Calculated properties

MS-B86bl gives AgAs3O6 in #10 a density of states within about 0.2 eV of the Fermi level of 0.254 states/eV per atom.
SCAN gives PtFrF6 in #166 a density of states within about 0.2 eV of the Fermi level of 1.635 states/eV per atom.
r2SCAN predicts that Ga2NiRh3 in #164 (sheared by +2.25% between the [0001] and [11-20] axes) has a density of states within about 0.2 eV of the Fermi level of 0.500 states/eV per atom, a spin polarisation near the Fermi level of -61.10 %, a largest spin moment on one atom of 1.040 μB, an energy relative to the unstrained cell of 1.814 meV/atom and a shear stress of 1.908 GPa.
PBEsol gives Zn2AuCaSi in #107 (-2.4% [100] uniaxial strain) a density of states within about 0.2 eV of the Fermi level of 0.332 states/eV per atom, an energy relative to the unstrained cell of 3.538 meV/atom and a uniaxial stress, positive in tension of -2.268 GPa.
r2SCAN gives CuAu5 in #189 a density of states within about 0.2 eV of the Fermi level of 0.284 states/eV per atom, a Drude plasma energy (mean over directions) of 8.265 eV, a Drude plasma energy (in the basal plane) of 8.299 eV, a Drude plasma energy (along c) of 8.198 eV, a resistivity times mean free path, ρλ (mean over directions) of 9.003 10⁻¹⁶ Ω m² and a resistivity times mean free path, ρλ (in the basal plane) of 8.816 10⁻¹⁶ Ω m².
LDA predicts that MgNbGa2 in P4/mmm has a density of states within about 0.2 eV of the Fermi level of 0.520 states/eV per atom, a mean Fermi velocity of 5.451 10⁵ m/s, a shear modulus (Hill average) of 59.57 GPa, a Young's modulus (Hill average) of 153.1 GPa, an elastic constant C11 of 165.1 GPa and an elastic constant C12 of 85.05 GPa.
HSE06 gives NiSn in P63/mmc (-0.75% uniaxial strain along [0001]) a density of states within about 0.2 eV of the Fermi level of 0.384 states/eV per atom, a mean Fermi velocity of 9.687 10⁵ m/s, an energy relative to the unstrained cell of 0.549 meV/atom and a uniaxial stress, positive in tension of -1.106 GPa.
HSE06 predicts that Ru3HfTaTi in #156 (at the lattice parameters of TiTaNbRu3) has a density of states within about 0.2 eV of the Fermi level of 0.313 states/eV per atom.